Computed values

| compound | symmetry | case | functional | remark | net spin moment [Bohr magnetons per atom] |
|---|---|---|---|---|---|
| orthorhombic RuCo2Ni3Al6 | Pmm2, #25 | - | PBEsol+SOC | - | 0.1 |
| Mn3Ga | - | (10-10) slab, thickness ~9 Å, In replacing the outermost Ga atoms | PBEsol | doubtful | 0.4 |
| monoclinic W2CoNi (010) | C2/m, #12 | 4.2 Å slab | HSE06 | doubtful | 0.4 |
| orthorhombic MnFeCo20Ni2 | Amm2, #38 | - | r2SCAN | doubtful: the result may owe much to the strain of another method's geometry | 1.7 |
| ScTi3Co6Ni2 | R3m | - | SOGGA | - | 0.4 |
| monoclinic K2RuBr6 (001) | C2/m, #12 | 11.8 Å slab | PBEsol | - | 0.2 |
| Co3In2O8 | C2/m | (110) surface, 4.9 Å film | HISS | - | 0.4 |
| Cu2FeAlO4 | P-3m1 | (10-10) surface, 12.2 Å film | HSE06 | - | 0.6 |
| DyPtGa | Pnma | - | r2SCAN | - | 1.6 |
| LuFe4Ge2 | - | (100) slab, thickness t ≈ 10 Å | HSE06 | - | 1.5 |
| tetragonal Ti4NbGa3 (101) | I4/mcm, #140 | 9.0 Å slab | PBEsol | - | 0.1 |
| tetragonal Hf5Fe4Ga (110) | P4/mmm, #123 | 8.8 Å slab | r2SCAN | - | 0.3 |
| tetragonal MnFe2PdNi2 (110) | P4/mmm, #123 | 7.4 Å slab | r2SCAN | - | 2.0 |
| tetragonal UIr2Si2 (100) | P4/nmm, #129 | 8.1 Å slab | rVV10 | not the ground state | 0.3 |
| tetragonal Fe4Pd4Ni (001) | I4/mmm, #139 | 3.6 Å slab | HISS | - | 1.8 |
| MnRu2Sn | Fm-3m | (110) surface, 6.5 Å film | PBEsol | not the ground state | 0.8 |
| Ru3Co2 | P-3m1 | - | HSE06 | - | 1.0 |
| florenskyite (TiFeP) | - | (001) surface plane, 6.7 Å slab | PBEsol | - | 0.3 |
| tetragonal CaCo2P2 (100) | I4/mmm, #139 | 7.6 Å slab | PBEsol | - | 0.0 |
| monoclinic Sc2V2O7 (010) | C2/m, #12 | 8.9 Å slab | HISS | - | 0.2 |
| monoclinic VPtS2Se2 | C2/m, #12 | two-dimensional (2D) nanosheet, 2-layer stack | r2SCAN | - | 0.2 |
| CrMnRu2 | C2/m | - | PBEsol | - | 1.2 |
| trigonal Fe7Co2 (10-10) | P-3m1, #164 | 10.3 Å slab | HSE06 | - | 2.6 |
| Hf2MnO3 | P-62c | - | r2SCAN+rVV10 | - | 0.5 |
| Mn3Sb | - | (111) slab, thickness ~9 Å, Fe replacing the outermost Mn atoms | r2SCAN | - | 1.9 |
| orthorhombic Ag2NiGaF8 | Cmmm, #65 | - | HSE06 | - | 0.1 |
| SrIrNiZn | - | (11-20) slab, thickness ~8 Å, Co replacing the outermost Ir atoms | r2SCAN | - | 0.4 |
| monoclinic NaErCl4 (001) | P2/c, #13 | 10.2 Å slab | PBEsol | - | 0.5 |
| tetragonal VSiSb (100) | P4/nmm, #129 | 3.5 Å slab | r2SCAN+SOC | - | 0.7 |
| tetragonal Cs2MoOBr5 | I4mm, #107 | - | r2SCAN+D3(BJ) | - | 0.1 |
| FePt8 | - | (100) slab, ~8 Å thick ({110} of the parent cubic lattice) | r2SCAN | - | 0.7 |
| monoclinic Nb3ReSe8 | Cm, #8 | two-dimensional (2D) nanosheet, 1 layer thick | mBEEF | - | 0.0 |